Computed values

| Formula | Symmetry | System | Theory | Result |
|---|---|---|---|---|
| CoNiSi4 | Pmmn | copper replacing cobalt, 1 in 4 | r²SCAN | density of states within about 0.4 eV of the Fermi energy 0.173 states/eV per atom |
| RbTlCdSe2 | C2/m | (010) surface, 4.4 Å film | r²SCAN | conduction band minimum below the vacuum level 1.66 eV |
| ScPtAu | I4mm | - | WC | density of states within about 0.4 eV of the Fermi energy 0.475 states/eV per atom |
| Heusler Rh2NiSn | - | (110) surface, 6.5 Å film | r²SCAN | magnetic moment per atom 0.45 μB/atom |